With PET-OMAD-S (machine-learned potential), we obtain for orthorhombic BaLaAl8 (Cmmm) a shear modulus (Hill average) of 16.73 GPa, a Young's modulus (Hill average) of 45.73 GPa, a Poisson's ratio (Hill average) of 0.367, a longitudinal speed of sound in a polycrystal of 4.596 km/s, a transverse speed of sound in a polycrystal of 2.109 km/s and an elastic Debye temperature of 253.6 K.
With PBEsol+D3, we obtain for monoclinic CaCdCl4 (C2/m) a shear modulus (Hill average) of 12.88 GPa and a Young's modulus (Hill average) of 33.94 GPa.
Calculations on rhombohedral MgPbN2 (R-3m) with PET-OMat-S+D3(BJ) (machine-learned potential) yield a shear modulus (Hill average) of 92.08 GPa, a Young's modulus (Hill average) of 226.3 GPa, an elastic constant C11 of 300.1 GPa, an elastic constant C12 of 92.48 GPa, an elastic constant C13 of 54.10 GPa and an elastic constant C33 of 258.8 GPa.
Calculations on MnPdNi6 (P4/mmm) with PET-OMat-S (machine-learned potential) yield a shear modulus (Hill average) of 79.41 GPa, a Young's modulus (Hill average) of 207.1 GPa, an elastic constant C11 of 309.2 GPa, an elastic constant C12 of 82.58 GPa, an elastic constant C13 of 144.2 GPa and an elastic constant C33 of 225.9 GPa.
Calculations on orthorhombic VHf2NbO8 (Cmm2) with MACE-MPA-0 (machine-learned potential) yield a shear modulus (Hill average) of 83.99 GPa, a Young's modulus (Hill average) of 219.6 GPa, a Poisson's ratio (Hill average) of 0.308, a longitudinal speed of sound in a polycrystal of 6.536 km/s, a transverse speed of sound in a polycrystal of 3.445 km/s and an elastic Debye temperature of 496.8 K.
Calculations on PdTi3Ge2Si2 (Pm) with MACE-MPA-0 (machine-learned potential) yield a shear modulus (Hill average) of 33.87 GPa, a Young's modulus (Hill average) of 91.61 GPa, a Poisson's ratio (Hill average) of 0.352, a longitudinal speed of sound in a polycrystal of 5.067 km/s, a transverse speed of sound in a polycrystal of 2.418 km/s and an elastic Debye temperature of 320.1 K.
With PBE, we obtain for Sr2TiSnO6 (P4/mmm) (on the lattice of Ba2TiSnO6) a shear modulus (Hill average) of 82.34 GPa, a Young's modulus (Hill average) of 201.0 GPa, an elastic constant C11 of 224.1 GPa, an elastic constant C12 of 66.75 GPa and an elastic constant C13 of 66.98 GPa.
With PET-OMat-S (machine-learned potential), we obtain for orthorhombic bismuth orthoniobate (Cmmm) a shear modulus (Hill average) of 60.62 GPa and a Young's modulus (Hill average) of 160.1 GPa.
With PET-MAD-S 1.6 (machine-learned potential), we obtain for hexagonal Ti4ZnGeC2 (P-6m2) a shear modulus (Hill average) of 83.95 GPa, a Young's modulus (Hill average) of 209.9 GPa, an elastic constant C11 of 266.2 GPa, an elastic constant C12 of 79.55 GPa, an elastic constant C13 of 85.60 GPa and an elastic constant C33 of 227.4 GPa.
Calculations on vacancy-ordered double perovskite Rb2SeBr6 (Fm-3m) with PBE yield a shear modulus (Hill average) of 4.97 GPa, a Young's modulus (Hill average) of 12.68 GPa, an elastic constant C11 of 14.62 GPa, an elastic constant C12 of 6.89 GPa and an elastic constant C44 of 5.88 GPa.
Calculations on cubic aluminium antimonide (F-43m) (lattice parameters set to GaSb values) with PBE yield a shear modulus (Hill average) of 29.02 GPa, a Young's modulus (Hill average) of 73.05 GPa, an elastic constant C11 of 77.63 GPa, an elastic constant C12 of 36.86 GPa and an elastic constant C44 of 36.77 GPa. Measurements on unstrained AlSb (F-43m) find a shear modulus of 32.5 GPa (isotropic average) and a C12 of 44.3 GPa (300 K). Measurements on unstrained AlSb (cubic ZnS structure, F-43m) find a C11 of 89.4 GPa. Measurements on unstrained AlSb (sphalerite, F-43m) find a C44 of 41.55 GPa (300 K, ultrasonic wave propagation). Measurements on unstrained AlSb (zincblende, F-43m) find a Young's modulus of 79.4 GPa (isotropic polycrystal average).
With MACE-MPA-0 (machine-learned potential), we obtain for monoclinic ordered IrGe0.5Si0.5 (P2_1/m) a shear modulus (Hill average) of 85.65 GPa and a Young's modulus (Hill average) of 223.0 GPa.